{"compound": "decomposition of chemisorbed or physisorbed SiClI to surface-bound SiCl and I on Co/Si-terminated CoSi(100)", "method": "harmonic transition-state theory on rev-vdW-DF2", "remark": "this method missed its lab check on barriers", "base-10 logarithm of the forward reaction rate constant in s⁻¹ at 200 °C": 10.2, "base-10 logarithm of the forward reaction rate constant in s⁻¹ at 300 °C": 10.6, "base-10 logarithm of the forward reaction rate constant in s⁻¹ at 400 °C": 10.8, "log10 of the reverse rate coefficient in s⁻¹ per surface site at 300 °C, for unit coverages of the reacting species": 11.0}
{"compound": "reaction 1/2 Ni2Si(s) + SiH2Cl2(g) → NiSi(s) + 1/2 SiCl4(g) + H2(g)", "method": "r2SCAN+rVV10//rev-vdW-DF2", "remark": "not checked against measurements", "ZPE-uncorrected reaction energy (electronic energies only) [eV]": -0.25, "free energy change of the reaction at 200 °C, 1 bar of each gas [eV]": -0.42, "free energy change of the reaction at 300 °C, 1 bar of each gas [eV]": -0.45, "free energy change of the reaction at 400 °C, 1 bar of each gas [eV]": -0.48}